DFT results

| Crystal | Space group | Case | Method | Remark | Result |
|---|---|---|---|---|---|
| TiHf2B6 | P6/mmm | - | PET-OMAD-S (machine-learned potential) | - | incompressibility 231 GPa |
| Ca4SiGe | R-3m, no. 166 | - | PET-OMAD-S (machine-learned potential) | - | volume per atom 29.8 A^3/atom |
| LaTaN2O | Ima2, no. 46 | - | GGA-PBEsol | - | formation energy from the elements -2.09 eV per atom |
| AuO | P42/mmc | - | GGA-PBEsol | - | frequency of the lowest Γ-point optical mode (negative values denote imaginary frequencies) 104.1 cm⁻¹ |
| La2GaTe | P4/mmm, no. 123 | - | PET-OMat-S (machine-learned potential) | - | formation energy from the elements -1.02 eV per atom |
| CdSc2Ag | P4/mmm, no. 123 | constrained to the CdY2Ag lattice | r²SCAN | - | frequency of the lowest Γ-point optical mode (negative values denote imaginary frequencies) 54.64 cm⁻¹ |
| Mo6ZnSi | Pm-3, no. 200 | - | r²SCAN | - | volume per atom 14.7 A^3/atom |
| SnGe | P-3m1, no. 164 | ε_biax = +1.6% in the (0001) plane | HSE | - | average DOS within approximately ±0.2 eV of the Fermi level 0.111 states/eV per atom |
| hafnium monosulfide (HfS) | P63/mmc, no. 194 | - | HSEsol | - | average DOS within approximately ±0.2 eV of the Fermi level 0.270 states/eV per atom; average Fermi velocity 5.109 10⁵ m/s |
| Cs2TaSCl5 | I4mm, no. 107 | - | GGA-PBEsol | - | CBM effective mass 1.69 m_e |
| BaAg2Br8 | I422, no. 97 | +2% [110] uniaxial strain | r2SCAN50+SOC | doubtful: it relaxed to a cell whose proportions differ from the given one's by over 8% | energy relative to the unstrained structure 0.840 meV atom⁻¹; stress along the uniaxial loading direction (positive for tension) 0.390 GPa |
| PdAu2Ga | Fmmm, no. 69 | - | HSE | - | computed energy gap 0.00 eV |
| wurtzite cadmium(II) telluride | - | ε_biax = +1.5% in the (11-20) plane | r²SCAN | - | energy relative to the unstrained structure 2.735 meV atom⁻¹; average in-plane stress (tensile positive) 0.939 GPa |
| AlInGa2S4Se2 | P1, no. 1 | +2.4% strain along the [010] axis, no transverse cell relaxation | MACE-MPA-0 (machine-learned potential) | - | frequency of the lowest Γ-point optical mode (negative values denote imaginary frequencies) 34.58 cm⁻¹ |
| Ge3Si7 | Imm2, no. 44 | +1% strain along the [010] axis, no transverse cell relaxation | Tersoff (force field) | - | energy relative to the unstrained structure 1.106 meV atom⁻¹; stress along the uniaxial loading direction (positive for tension) 1.704 GPa |
| FeRuSi2 | P4/mmm, no. 123 | - | r²SCAN | - | crystal density 7.736 g/cm^3; average distance from each atom to its closest neighbor 2.458 Å; mean bond length at the Fe site for 8-fold coordination 2.458 Å; mean bond length at the Ru site for 8-fold coordination 2.458 Å |
| tantalum(II) oxide (TaO) | P4/nmm, no. 129 | +2.4% [001] uniaxial strain | r²SCAN | - | lattice parameter a 2.834 Å; c-axis length 5.770 Å; crystal density 14.11 g/cm^3; average distance from each atom to its closest neighbor 2.178 Å; minimum distance from Ta to its nearest neighbors 2.178 Å; longest Ta–X distance (X = first-shell neighbor) 2.509 Å |
| KNaGa2Si2 | P4mm, no. 99 | - | PET-OMat-S (machine-learned potential) | - | incompressibility 27 GPa |
| HfZr2Au | P4/mmm, no. 123 | - | r²SCAN | - | lattice parameter a 3.204 Å; c-axis length 8.288 Å; crystal density 10.89 g/cm^3; average distance from each atom to its closest neighbor 3.032 Å |
| Ni3PtSi8 | Pm-3m, no. 221 | - | vdW-DF-cx | - | computed energy gap 0.00 eV |
| NaAlSe2O8 | C2/m, no. 12 | - | r²SCAN | - | frequency of the lowest Γ-point optical mode (negative values denote imaginary frequencies) 86.34 cm⁻¹; average ε_∞ 2.727; directionally averaged long-wavelength refractive index 1.651 |
| ScBi3Se6 | R3m | - | r2SCAN+rVV10 | - | computed energy gap 0.97 eV |
| TaAlW6 | P4/mmm, no. 123 | - | HSE | - | computed energy gap 0.00 eV |
| NiCo | Pm-3m, no. 221 | - | HISS | without LO-TO splitting | ω_max(Γ) 260 cm⁻¹ |
| Mg2B | R-3m, no. 166 | - | r²SCAN | - | ab-plane electron-phonon resistivity at 300 K 5.647 uOhm cm; 300 K lattice-scattering resistivity along c 9.638 uOhm cm; total EPC strength λ 0.268; electron mean free path λ (300 K) 21.88 nm |
| tricarbon disulfide (C3S2) | Cmce, no. 64 | P = 1 GPa | r2SCAN+D3(BJ) | - | computed energy gap 1.71 eV |
| Ti3RuCN3 | P4mm, no. 99 | constrained to the Ti3NbCN3 lattice | HSE | - | computed energy gap 0.00 eV |
| Ba3GeSe5 | I4/mcm, no. 140 | - | r²SCAN | - | formation energy from the elements -1.73 eV per atom |
| foordite tin niobate | - | ε_biax = -1.5% in the (001) plane | r²SCAN | without LO-TO splitting | ω_max(Γ) 903 cm⁻¹ |
| Ca2Al3InO8 | Pm | - | rMS-RPBEl | - | CBM effective mass 0.41 m_e |
| La4Au2Zn3Ag3 | Fmm2, no. 42 | - | vdW-DF-cx | doubtful: it includes the strain energy of another functional's geometry | mixing energy relative to La2AuAg3 and La2AuZn3 in the Pmm2 structure -15.38 meV atom⁻¹ |
| W4Mo3 | R3m, no. 160 | - | r²SCAN | - | average DOS within approximately ±0.2 eV of the Fermi level 0.465 states/eV per atom |